Relaxed structures from a DFT study of the gas-phase ligand exchange RhCl(CO)2 + Ga(CH3)3 → Rh(CH3)(CO)2 + Ga(CH3)2Cl

They can include metastable forms and fragments. Learned potentials proposed many of the starting structures.

The products' complex (5 C, 1 Cl, 1 Ga, 9 H, 2 O and 1 Rh atoms, singlet), relaxed in ωB97X-D3(BJ):
19
pbc="F F F"
Rh 0.262 1.197 1.028
C 2.03 0.724 1.245
O 3.119 0.391 1.326
C -0.404 0.443 2.735
O -0.771 -0.012 3.706
Cl -2.003 1.248 0.165
Ga -0.7 -0.651 -0.351
C -0.184 -0.709 -2.237
H -0.479 0.212 -2.759
H 0.909 -0.814 -2.326
H -0.651 -1.57 -2.739
C 0.913 2.084 -0.723
H 1.783 1.653 -1.239
H 0.078 2.15 -1.434
H 1.182 3.109 -0.404
C -1.201 -2.141 0.826
H -1.951 -1.823 1.565
H -0.318 -2.512 1.371
H -1.615 -2.98 0.246

An intermediate (5 C, 1 Cl, 1 Ga, 9 H, 2 O and 1 Rh atoms, singlet), relaxed in ωB97X-D3(BJ):
19
pbc="F F F"
Rh 0.296 1.199 1.234
C -0.567 1.585 2.896
O -1.113 1.791 3.87
C 1.814 0.513 2.042
O 2.737 0.039 2.515
Cl -1.744 1.611 0.05
Ga -0.622 -0.359 -0.654
C 1.317 0.909 -0.668
H 2.051 1.672 -0.353
H 0.869 1.317 -1.585
H 1.911 0.016 -0.922
C -0.821 -1.866 0.596
H -1.325 -1.55 1.52
H 0.17 -2.26 0.872
H -1.401 -2.683 0.138
C -0.857 -0.461 -2.598
H -0.002 -0.976 -3.065
H -1.766 -1.034 -2.843
H -0.947 0.539 -3.046

The reactants' complex (5 C, 1 Cl, 1 Ga, 9 H, 2 O and 1 Rh atoms, singlet), relaxed in ωB97X-D3(BJ):
19
pbc="F F F"
Rh -1.144 -0.887 -0.885
C -2.17 0.663 -0.768
O -2.804 1.606 -0.677
C -1.114 -0.934 -2.819
O -1.013 -0.955 -3.948
Cl 0.092 -2.84 -0.94
Ga 0.648 0.308 0.269
C 2.415 -0.5 0.066
H 2.645 -0.614 -1.005
H 2.425 -1.509 0.501
H 3.197 0.118 0.533
C -0.968 -0.949 1.263
H -0.027 -1.226 1.783
H -1.485 -0.179 1.851
H -1.544 -1.887 1.312
C 0.264 2.163 0.797
H 0.188 2.797 -0.102
H -0.682 2.256 1.35
H 1.077 2.569 1.419
